Calculated properties

Q: What does r²SCAN+U give for triclinic CuIn2GeO6 (P1)?
A: The n(Ge 4s) per atom summed over filled states is 0.6, the band center ε_4s − E_VBM of occupied Ge states is -7.57 eV, the n(Ge 4p) per atom summed over filled states is 0.9, the band center ε_4p − E_VBM of occupied Ge states is -4.47 eV, the n(O 2p) per atom summed over filled states is 5.0 and the band center ε_2p − E_VBM of occupied O states is -2.58 eV.

Q: What does r2SCAN meta-GGA give for Hf3ZrRh2 (P4mm)?
A: The n(Hf 5d) per atom summed over filled states is 3.0, the band center ε_5d − EF of occupied Hf states is -1.99 eV, the n(Zr 4d) per atom summed over filled states is 3.1, the band center ε_4d − EF of occupied Zr states is -1.84 eV, the n(Rh 4d) per atom summed over filled states is 8.3 and the band center ε_4d − EF of occupied Rh states is -3.13 eV.

Q: What does r2SCAN meta-GGA give for trigonal BaZnSnF6 (P3)?
A: The n(Sn 5p) per atom summed over filled states is 0.8, the band center ε_5p − E_VBM of occupied Sn states is -3.58 eV, the n(F 2p) per atom summed over filled states is 5.7 and the band center ε_2p − E_VBM of occupied F states is -3.53 eV.

Task: estimate the r2SCAN meta-GGA result for orthorhombic Sr4Pd3In (Pmm2).
Answer: n(Pd 4d) per atom summed over filled states 9.7, band center ε_4d − EF of occupied Pd states -2.56 eV, n(In 5s) per atom summed over filled states 1.6, band center ε_5s − EF of occupied In states -5.51 eV, n(In 5p) per atom summed over filled states 2.8 and band center ε_5p − EF of occupied In states -1.64 eV